Simulation summary

Task: estimate the binary-encounter-Bethe (BEB) theory on Hartree-Fock orbitals with an ωB97M-V threshold result for gaseous MoMe6 (name: hexamethylmolybdenum) (remark: not checked against measurements; Hartree-Fock's electronic state may differ from DFT's).
Answer: total electron-impact ionization cross section at 70 eV 23.5 Å², total electron-impact ionization cross section at 100 eV 22.8 Å², total electron-impact ionization cross section at 200 eV 17.9 Å², total electron-impact ionization cross section at 500 eV 10.4 Å² and total electron-impact ionization cross section at 1000 eV 6.30 Å²

Q: What does binary-encounter-Bethe (BEB) theory on Hartree-Fock orbitals with an ωB97M-V threshold give for gaseous GaMe2(iPr) (name: isopropyldimethylgallium) (remark: not checked against measurements)?
A: The total electron-impact ionization cross section at 70 eV is 17.4 Å², the total electron-impact ionization cross section at 100 eV is 16.9 Å², the total electron-impact ionization cross section at 200 eV is 13.4 Å², the total electron-impact ionization cross section at 500 eV is 8.01 Å² and the total electron-impact ionization cross section at 1000 eV is 4.93 Å².

Q: What does binary-encounter-Bethe (BEB) theory on Hartree-Fock orbitals with an ωB97M-V threshold give for gaseous BF(OH) (name: fluoro(hydroxo)boron) (remark: not checked against measurements)?
A: The total electron-impact ionization cross section at 70 eV is 4.08 Å², the total electron-impact ionization cross section at 100 eV is 4.25 Å², the total electron-impact ionization cross section at 200 eV is 3.74 Å², the total electron-impact ionization cross section at 500 eV is 2.39 Å² and the total electron-impact ionization cross section at 1000 eV is 1.51 Å².

Q: What does binary-encounter-Bethe (BEB) theory on Hartree-Fock orbitals with an ωB97M-V threshold give for gaseous Rh(hfac)(C2H4)2 (name: bis(ethylene)(hexafluoroacetylacetonato)rhodium) (remark: not checked against measurements; Hartree-Fock's electronic state may differ from DFT's)?
A: The total electron-impact ionization cross section at 70 eV is 29.0 Å², the total electron-impact ionization cross section at 100 eV is 30.0 Å², the total electron-impact ionization cross section at 200 eV is 26.0 Å², the total electron-impact ionization cross section at 500 eV is 16.5 Å² and the total electron-impact ionization cross section at 1000 eV is 10.3 Å².

Task: estimate the binary-encounter-Bethe (BEB) theory on Hartree-Fock orbitals with an ωB97M-V threshold result for gaseous ZnMeI (name: iodo(methyl)zinc) (remark: not checked against measurements).
Answer: total electron-impact ionization cross section at 70 eV 11.2 Å², total electron-impact ionization cross section at 100 eV 10.6 Å², total electron-impact ionization cross section at 200 eV 8.20 Å², total electron-impact ionization cross section at 500 eV 4.91 Å² and total electron-impact ionization cross section at 1000 eV 3.05 Å²

Q: What does binary-encounter-Bethe (BEB) theory on Hartree-Fock orbitals with an ωB97M-V threshold give for gaseous BBr3(py) (name: tribromo(pyridine)boron) (remark: not checked against measurements)?
A: The total electron-impact ionization cross section at 70 eV is 25.1 Å², the total electron-impact ionization cross section at 100 eV is 24.0 Å², the total electron-impact ionization cross section at 200 eV is 18.5 Å², the total electron-impact ionization cross section at 500 eV is 10.6 Å² and the total electron-impact ionization cross section at 1000 eV is 6.39 Å².

Q: What does binary-encounter-Bethe (BEB) theory on Hartree-Fock orbitals with an ωB97M-V threshold give for gaseous Ir(OH)3 (name: trihydroxoiridium) (remark: not checked against measurements; Hartree-Fock's electronic state may differ from DFT's)?
A: The total electron-impact ionization cross section at 70 eV is 10.4 Å², the total electron-impact ionization cross section at 100 eV is 10.5 Å², the total electron-impact ionization cross section at 200 eV is 8.98 Å², the total electron-impact ionization cross section at 500 eV is 5.60 Å² and the total electron-impact ionization cross section at 1000 eV is 3.48 Å².

Q: What does binary-encounter-Bethe (BEB) theory on Hartree-Fock orbitals with an ωB97M-V threshold give for gaseous MoCl4(OH) (name: tetrachloro(hydroxo)molybdenum) (remark: not checked against measurements; its ionization threshold is unsure; Hartree-Fock's electronic state may differ from DFT's)?
A: The total electron-impact ionization cross section at 70 eV is 17.4 Å², the total electron-impact ionization cross section at 100 eV is 17.0 Å², the total electron-impact ionization cross section at 200 eV is 13.5 Å², the total electron-impact ionization cross section at 500 eV is 7.97 Å² and the total electron-impact ionization cross section at 1000 eV is 4.83 Å².

Q: What does binary-encounter-Bethe (BEB) theory on Hartree-Fock orbitals with an ωB97M-V threshold give for gaseous BHBr (name: bromohydridoboron) (remark: not checked against measurements)?
A: The total electron-impact ionization cross section at 70 eV is 6.38 Å², the total electron-impact ionization cross section at 100 eV is 5.97 Å², the total electron-impact ionization cross section at 200 eV is 4.46 Å², the total electron-impact ionization cross section at 500 eV is 2.50 Å² and the total electron-impact ionization cross section at 1000 eV is 1.48 Å².

Q: What does binary-encounter-Bethe (BEB) theory on Hartree-Fock orbitals with an ωB97M-V threshold give for gaseous HfCp2(OH)2 (name: bis(cyclopentadienyl)dihydroxohafnium) (remark: not checked against measurements; Hartree-Fock's electronic state may differ from DFT's)?
A: The total electron-impact ionization cross section at 70 eV is 28.2 Å², the total electron-impact ionization cross section at 100 eV is 27.7 Å², the total electron-impact ionization cross section at 200 eV is 22.4 Å², the total electron-impact ionization cross section at 500 eV is 13.3 Å² and the total electron-impact ionization cross section at 1000 eV is 8.13 Å².

Q: What does binary-encounter-Bethe (BEB) theory on Hartree-Fock orbitals with an ωB97M-V threshold give for gaseous SiCl2(SMe2) (name: dichloro(dimethyl sulfide)silicon) (remark: not checked against measurements)?
A: The total electron-impact ionization cross section at 70 eV is 18.7 Å², the total electron-impact ionization cross section at 100 eV is 17.7 Å², the total electron-impact ionization cross section at 200 eV is 13.6 Å², the total electron-impact ionization cross section at 500 eV is 7.73 Å² and the total electron-impact ionization cross section at 1000 eV is 4.62 Å².

Q: What does binary-encounter-Bethe (BEB) theory on Hartree-Fock orbitals with an ωB97M-V threshold give for gaseous MeNH2 (name: methylamine) (remark: not checked against measurements)?
A: The total electron-impact ionization cross section at 70 eV is 5.67 Å², the total electron-impact ionization cross section at 100 eV is 5.58 Å², the total electron-impact ionization cross section at 200 eV is 4.48 Å², the total electron-impact ionization cross section at 500 eV is 2.64 Å² and the total electron-impact ionization cross section at 1000 eV is 1.60 Å².

Q: What does binary-encounter-Bethe (BEB) theory on Hartree-Fock orbitals with an ωB97M-V threshold give for gaseous Te(SiH3)2 (name: bis(silyl)tellurium) (remark: not checked against measurements)?
A: The total electron-impact ionization cross section at 70 eV is 13.9 Å², the total electron-impact ionization cross section at 100 eV is 12.7 Å², the total electron-impact ionization cross section at 200 eV is 9.15 Å², the total electron-impact ionization cross section at 500 eV is 4.99 Å² and the total electron-impact ionization cross section at 1000 eV is 2.93 Å².

Task: estimate the binary-encounter-Bethe (BEB) theory on Hartree-Fock orbitals with an ωB97M-V threshold result for gaseous MoI5 (name: molybdenum pentaiodide) (remark: not checked against measurements; Hartree-Fock's electronic state may differ from DFT's).
Answer: total electron-impact ionization cross section at 70 eV 29.0 Å², total electron-impact ionization cross section at 100 eV 26.7 Å², total electron-impact ionization cross section at 200 eV 19.6 Å², total electron-impact ionization cross section at 500 eV 10.8 Å² and total electron-impact ionization cross section at 1000 eV 6.40 Å²

Task: estimate the binary-encounter-Bethe (BEB) theory on Hartree-Fock orbitals with an ωB97M-V threshold result for gaseous ReO(OH) (name: hydroxooxorhenium) (remark: not checked against measurements; Hartree-Fock's electronic state may differ from DFT's).
Answer: total electron-impact ionization cross section at 70 eV 7.87 Å², total electron-impact ionization cross section at 100 eV 7.89 Å², total electron-impact ionization cross section at 200 eV 6.61 Å², total electron-impact ionization cross section at 500 eV 4.08 Å² and total electron-impact ionization cross section at 1000 eV 2.52 Å²

Task: estimate the binary-encounter-Bethe (BEB) theory on Hartree-Fock orbitals with an ωB97M-V threshold result for gaseous MoCl5(NHtBu) (name: (tert-butylamido)pentachloromolybdenum) (remark: not checked against measurements; Hartree-Fock's electronic state may differ from DFT's).
Answer: total electron-impact ionization cross section at 70 eV 30.7 Å², total electron-impact ionization cross section at 100 eV 29.9 Å², total electron-impact ionization cross section at 200 eV 23.7 Å², total electron-impact ionization cross section at 500 eV 13.9 Å² and total electron-impact ionization cross section at 1000 eV 8.39 Å²